Calculated properties

| Crystal | Case | Functional | Remark | Fermi level, counted upwards from the conduction band minimum, at which the ion takes two electrons and parts into a neutral O vacancy and a distant ion (charge +1) [eV] |
|---|---|---|---|---|
| substitutional fluorine impurity (F_O) in amorphous InGaZnO4 | original local environment of the O site: 1 Zn at 1.97 Å, 1 Ga at 2.01 Å, 2 In at 2.11 and 2.54 Å | r2SCAN | a learned potential made the glass; not checked against measurements; one site in one model | 0.72 |